{"formula": "Lu2Ru1.5Ti0.5O7", "sg": "No. 227", "case": "random substitutional alloy", "xc": "r2SCAN", "average magnitude of the local Ru spin moment (atomic spheres) [μ_B]": 1.18}